Calculated properties

| Formula | System | Method | Remark | Electronic reaction energy [eV] | Reaction free energy with each gas at 1 bar (200 °C) [eV] | Reaction free energy with each gas at 1 bar (300 °C) [eV] | Reaction free energy with each gas at 1 bar (400 °C) [eV] |
|---|---|---|---|---|---|---|---|
| reaction Ru(CH2CHCHCH2)(PhEt)(g) + 4 CH3CH(CH3)OH(g) → Ru(s) + 4 CH3C(CH3)O(g) + 6 C2H4(g) | PhEt: ethylbenzene | rev-vdW-DF2 | this method missed its lab check, putting depositions too far uphill | 3.98 | -0.96 | -1.87 | -2.77 |
| reaction MoO2F2(g) + 1/3 CH3CH(CH3)OH(g) → Mo(s) + CO2(g) + 1/3 H2O(g) + 2 HF(g) | - | rev-vdW-DF2 | this method missed its lab check, putting depositions too far uphill | 1.70 | 0.44 | 0.19 | -0.06 |